1. InAl₃Zn₄La₄ (Pm, no. 6): MACE-MPA-0 (machine-learned potential) Voigt–Reuss–Hill shear modulus 30.37 GPa, Hill-averaged Young's modulus 76.95 GPa, max. Γ phonon freq. (computed cell) 280.4 cm-1, mixing enthalpy with respect to C2/m LaZnAl and C2/m LaZnIn 1.853 meV atom⁻¹, ν_VRH 0.267, polycrystalline longitudinal sound velocity 4.048 km s⁻¹
2. CoSeS (P213): r2SCAN density of states within about 0.4 eV of the Fermi energy 0.752 states/eV per atom